First-principles data

## CoNi₂Fe₃ [C2/m, No. 12]
WC results
density of states within about 0.4 eV of the Fermi level: 1.192 states/eV per atom
spin polarisation near the Fermi level: -9.66 %
largest spin moment on one atom: 2.504 μB

## ordered SrAl₀.₅Ga₁.₅S₂Se₂ [Pm, No. 6]
DFT (r2SCAN) results
electron effective mass: 0.50 electron masses